Q: What does r2SCAN meta-GGA give for K₂PbO₃ (potassium plumbate) in P6₃/mcm?
A: The net spin moment is 0.00 μ_B/atom.

Task: estimate the r2SCAN meta-GGA result for Gd₄CaO₇ in P1̄ (remark: the magnetic order is undecided).
Answer: net spin moment 0.29 μ_B/atom

Task: estimate the r2SCAN meta-GGA result for ordered Ga₀.₅Al₀.₅Sb in R3m.
Answer: net spin moment 0.00 μ_B/atom

Task: estimate the HSE06 hybrid DFT result for pyrochlore lanthanum dititanate in Fd3̄m.
Answer: net spin moment 0.00 μ_B/atom

Q: What does HSE06 hybrid DFT give for Cu₃BiSe₄ in Cm?
A: The net spin moment is 0.00 μ_B/atom.

Q: What does r2SCAN meta-GGA give for InCrB₂O₆ in R3̄ (remark: the magnetic order is undecided)?
A: The net spin moment is 0.30 μ_B/atom.

Q: What does r2SCAN+rVV10 give for Bi₄Ga₄CdS in R3m?
A: The net spin moment is 0.00 μ_B/atom.

Q: What does HSE06+D3 give for Ga₂Se₅ in C2/c?
A: The net spin moment is 0.00 μ_B/atom.

Task: estimate the r2SCAN+U result for SrNi2F6 in P-31m (remark: the magnetic order is undecided).
Answer: net spin moment 0.44 μ_B/atom

Task: estimate the DFT (PBEsol) result for ZnSc₄S₂ in Cmcm.
Answer: net spin moment 0.00 μ_B/atom

Q: What does r2SCAN meta-GGA give for FeY₂SbO₇ in Imma?
A: The net spin moment is 0.00 μ_B/atom.

Q: What does r2SCAN+rVV10 give for GaScZnO₄ in P4₃22?
A: The net spin moment is 0.00 μ_B/atom.

Q: What does r2SCAN+rVV10 give for DyHCl₂ in P2₁/m (remark: 4f moments left out)?
A: The net spin moment is 0.00 μ_B/atom.

Q: What does r2SCANh give for CaGe₄O₉ in C2?
A: The net spin moment is 0.00 μ_B/atom.

Task: estimate the r2SCAN+rVV10 result for GaIn₂As₃ in I4̄m2.
Answer: net spin moment 0.00 μ_B/atom

Task: estimate the r2SCAN+rVV10 result for Dy₂Se₂S in Immm (remark: 4f moments left out).
Answer: net spin moment 0.00 μ_B/atom

Q: What does r2SCAN+U give for CrFeY₂O₆ in P2₁/c?
A: The net spin moment is 0.20 μ_B/atom.

Q: What does r2SCAN+rVV10 give for Mg4MnSe5 in I-4 (remark: the magnetic order is undecided)?
A: The net spin moment is 0.00 μ_B/atom.

Q: What does r2SCAN meta-GGA give for AuNaTe in P6₃/mmc?
A: The net spin moment is 0.00 μ_B/atom.

Q: What does r2SCAN+rVV10 give for PdAg2 in C2/m?
A: The net spin moment is 0.00 μ_B/atom.

Q: What does r2SCAN+rVV10 give for Bi₂Se₃O₁₀ in C2/c?
A: The net spin moment is 0.00 μ_B/atom.

Q: What does r2SCAN meta-GGA give for BaV₂O₆ (barium metavanadate) in C222?
A: The net spin moment is 0.00 μ_B/atom.

Task: estimate the r2SCAN meta-GGA result for Ag₂KSbS₄ in I4̄2m.
Answer: net spin moment 0.00 μ_B/atom

Task: estimate the r2SCAN meta-GGA result for Ni₅Mn₂Ge in Pbam.
Answer: net spin moment 1.28 μ_B/atom